A surface Mo atom (bonded to 10 Mo, and to O and N of the adsorbate; 0.1 Å above the adsorbate-free surface's top heavy atom) beside reacted N2O (split into N2 (on Mo) and O (on Mo)) on clean Mo(110) surface (surface concentration Γ = 0.89 nm⁻²) was studied in PBEsol ΔSCF on r2SCAN+rVV10 geometries (remark: other products may be lower), where its Mo 3d5/2 core-level binding energy (CLBE, Fermi-level reference, aligned to one measured peak) equals 228.25 eV and its Mo 3d5/2 chemical shift referenced to the substrate's own Mo 3d5/2 line equals 0.35 eV.